crystal & case & functional & remark & result \\
\hline
SiO2 on relaxed Si0.75Ge0.25(001) & Si atom (bonded to 4 O at 1.59 to 1.61 Å; 6.1 Å into the amorphous SiO2 from the interface) in a stack & hybrid DFT (HSE06) & one small model of the interface; the alloy is an ordered stand-in & q_Si (IAO, ground state) 1.86 e \\
Ga DB (As_2O back-bonded) near Al$_{2}$O$_{3}$/GaAs(001) with Ga termination & 0.8 Å into the GaAs from interface 1, the upper cation-terminated (001) face of GaAs against Al2O3, total charge 0, reaction: Ga-H → bare Ga + H in a nearby bond & HSE06 + transition-state theory with a kT/h prefactor & one path at one site in one model; the bonds that change differ from those named; a higher saddle may be missing; more than one step, with one saddle converged; not checked against measurements & log10(k$_{f}$/s⁻¹) with zero-point energy correction at 125 °C -13.8; log10(k$_{f}$/s⁻¹) with zero-point energy correction at 400 °C -2.7; log10 k_−1 (k_−1 in s⁻¹, reverse step, ZPE-corrected) at 125 °C 4.8; log10 k_−1 (k_−1 in s⁻¹, reverse step, ZPE-corrected) at 400 °C 8.3 \\
O-precovered Ru(0001) (0.25 ML, hcp sites, 2×2) & C atom (bonded to 2 H and O, and to Ru of the surface) of intact adsorbed HCHO, adsorbed at a surface density of 0.99 × 10¹⁴ per cm² & RPBE ΔSCF on r2SCAN+rVV10 geometries & - & Fermi-referenced C 1s XPS binding energy calibrated to a single measured peak 284.08 eV \\
As in place of one Si atom 3.4 Å below the Si/Ti-terminated TiSi(210) surface & axes b < c < a & RPBE on rescaled rev-vdW-DF2 geometries & the same calculation in rev-vdW-DF2 missed its lab check on pure metals & As-on-Si defect formation energy E$_{f}$ (chemical potentials: gas-phase AsH$_{3}$ − 3/2 H$_{2}$ for As, elemental solid for Si) -0.01 eV; segregation energy ΔE$_{seg}$ referenced to a like site 5.0 Å beneath the surface (negative values favour this site) 0.00 eV \\